Computed values

With r2SCAN+SOC, we obtain for ZrAu (Pmma, orthorhombic) a formation energy of -0.58 eV atom⁻¹.
With PET-OMAD-S (machine-learned potential), we obtain for Al₂B₆N₅P₃ (P3m1, trigonal) a formation energy of -0.59 eV atom⁻¹.
With HSE06, we obtain for ScAgSnS₃ (Cmc2₁, orthorhombic) a formation energy of -1.07 eV atom⁻¹.
Calculations on Rh2PdAuNi4Ge4 (I4mm) with SOGGA yield a formation energy of -0.44 eV atom⁻¹.
With LDA, we obtain for GeSiCSn (P4̄m2, tetragonal) (remark: doubtful: it includes the strain energy of another functional's geometry) a formation energy of 0.51 eV atom⁻¹.
With PET-OMat-S (machine-learned potential), we obtain for YCuBC (P4/nmm) a formation energy of -0.39 eV atom⁻¹.
With PBEsol, we obtain for Ta₂NbSb (P4₂/mmc, tetragonal) a formation energy of -0.21 eV atom⁻¹.
Calculations on Y₂SnC (R3̄m, rhombohedral) with HSE06 yield a formation energy of -0.68 eV atom⁻¹.
With HSE06, we obtain for YAuSi (P6̄m2, hexagonal) (remark: doubtful: it includes the strain energy of another functional's geometry) a formation energy of -0.89 eV atom⁻¹.
Calculations on In₃Ga₂Al₂P₇ (R3m, rhombohedral) with MS1 (remark: doubtful: it includes the strain energy of another functional's geometry) yield a formation energy of -0.41 eV atom⁻¹.
With rVV10, we obtain for ZrSn₃S₆Te₂ (P3m1, trigonal) a formation energy of -0.61 eV atom⁻¹.
With PBEsol, we obtain for SrIr₂B₂ (Fddd, orthorhombic) a formation energy of -0.61 eV atom⁻¹.
With PBEsol, we obtain for In₂AlGaSe₆ (P1, triclinic) a formation energy of -0.58 eV atom⁻¹.
With vdW-DF-cx, we obtain for Ti₄Cu (I4/m, tetragonal) a formation energy of 0.00 eV atom⁻¹.
With PET-OMAD-S (machine-learned potential), we obtain for CaCu₂In (Fm3̄m, cubic) a formation energy of -0.13 eV atom⁻¹.
Calculations on Pt₅AlSn (P4/mmm, tetragonal) with r²SCAN yield a formation energy of -0.58 eV atom⁻¹.